According to MACE-MPA-0 (machine-learned potential), ordered InP0.25As0.75 (space group R3m) has a shear modulus (Hill average) of 22.28 GPa, a Young's modulus (Hill average) of 59.07 GPa, an elastic constant C11 of 93.00 GPa, an elastic constant C12 of 41.47 GPa, an elastic constant C13 of 34.90 GPa and an elastic constant C33 of 99.96 GPa. According to Stillinger-Weber (force field), ordered Cd0.5Zn0.5S0.75Se0.25 (space group P3m1) has a shear modulus (Hill average) of 39.50 GPa, a Young's modulus (Hill average) of 99.92 GPa, an elastic constant C11 of 124.0 GPa, an elastic constant C12 of 45.24 GPa, an elastic constant C13 of 41.24 GPa and an elastic constant C33 of 133.8 GPa. At the revTPSS level, zinc-blende copper(I) iodide shows a shear modulus (Hill average) of 13.96 GPa, a Young's modulus (Hill average) of 37.86 GPa, an elastic constant C11 of 54.61 GPa, an elastic constant C12 of 38.63 GPa and an elastic constant C44 of 20.28 GPa. In experiments on it, the C11 is 45.1 GPa (sphalerite), the C12 is 30.7 GPa (sphalerite) and the C44 is 18.2 GPa (sphalerite). At the EAM (force field) level, intermetallic Fe5Co4Ni (space group R-3m) shows a shear modulus (Hill average) of 63.01 GPa, a Young's modulus (Hill average) of 168.8 GPa, an elastic constant C11 of 306.7 GPa, an elastic constant C12 of 127.1 GPa, an elastic constant C13 of 92.62 GPa and an elastic constant C33 of 342.4 GPa.